When a recoiling Te atom in Sb2Te3 (tetradymite structure, bonded to 6 Sb, 140-atom cell at 0 K, at r2SCAN+rVV10's lattice, kicked along [0.09 0.91 -1 -0.23], 41° from pointing at a bonded neighbour, on a line that passes 0.9 Å from the Te atom 4.3 Å ahead, one trajectory after a recoil of 17.2 eV) is calculated with r²SCAN molecular dynamics, the time to peak potential energy is 285.5 fs, the PKA displacement magnitude Δr at maximum E_pot is 4.46 angstrom, the minimum Sb–Sb distance reached in the cell is 2.68 angstrom, the Sb–Te distance of closest approach in the simulation cell is 2.31 angstrom and the minimum Te–Te distance reached in the cell is 2.28 angstrom.
When a recoiling Se atom in WSe2 (2H polytype, bonded to 3 W, 150-atom cell at 0 K, at r2SCAN+rVV10's lattice, kicked about 3° off [0001], 47° from pointing at a bonded neighbour, on a line that passes 0.2 Å from the Se atom 3.3 Å ahead, one trajectory after a recoil of 42.8 eV) is calculated with r²SCAN molecular dynamics, the time to peak potential energy is 171.9 fs, the PKA displacement magnitude Δr at maximum E_pot is 2.55 angstrom, the minimum Se–Se distance reached in the cell is 1.65 angstrom, the Se–W distance of closest approach in the simulation cell is 1.84 angstrom and the minimum W–W distance reached in the cell is 2.27 angstrom.